1. baddeleyite-type hafnium oxide, C dopant on an O site neighboring a W dopant on a Hf site (CO–WHf), 0 charge state, on the oxygen site with 3 hafnium neighbors between 2.04 and 2.14 Å: r²SCAN (remark: such values missed their lab check, which had only other elements; the frozen core may make Hf's shifts 10 to 20% too large) initial-state shift in Hf 4f core-electron binding energy (ΔCEBE) from its perfect-crystal value, for a single atom 2.7 Å from the defect center -0.02 eV, initial-state shift in Hf 4f core-electron binding energy (ΔCEBE) from its perfect-crystal value, for a single atom 3.0 Å from the defect center -0.24 eV, initial-state shift in Hf 4f core-electron binding energy (ΔCEBE) from its perfect-crystal value, for a single atom 3.3 Å from the defect center 0.12 eV